{"compound": "MnCo2Ga3", "space_group": "P4/mmm", "method": "r²SCAN", "volume [Å³/atom]": 12.3}
{"compound": "Cr3Au", "space_group": "Cmmm", "method": "HSE06", "remark": "not the ground state; doubtful", "formation energy from the elements [eV atom⁻¹]": 1.16}
{"compound": "MnFe2Co4Pt2", "space_group": "P3m1", "system": "ε_biax = +1% in the (0001) plane", "method": "r²SCAN", "density of states within about 0.2 eV of the Fermi energy [states/eV per atom]": 0.750, "spin polarisation near the Fermi level [%]": -57.06, "max. atomic spin moment ms [μ_B]": 3.302}
{"compound": "MgAlBr6", "space_group": "Fm-3m", "method": "MACE-MPA-0 (machine-learned potential)", "lowest ω_opt(Γ) (< 0 if imaginary) [cm⁻¹]": -52.27}
{"compound": "NaSmSe2", "space_group": "R-3m", "method": "r²SCAN+SOC", "density of states within about 0.2 eV of the Fermi energy [states/eV per atom]": 0.641, "max. atomic spin moment ms [μ_B]": 5.011, "largest single-atom μ_orb (magnitude) [μ_B]": 0.524}
{"compound": "Nb3Zr3VBi2", "space_group": "P-62m", "method": "PET-OMat-S (machine-learned potential)", "volume [Å³/atom]": 21.2}
{"compound": "HfSn2S6", "system": "sheet, ε_biax = +4.8% in plane", "method": "PET-OMat-S (machine-learned potential)", "elastic strain energy [meV per atom]": 41.48, "average in-plane stress σ2D (+ tensile, − compressive) [N/m]": 3.168}
{"compound": "Zr4N3", "space_group": "Cmmm", "system": "+2.4% biaxial strain in the (001) plane", "method": "PBEsol", "volume [Å³/atom]": 13.9}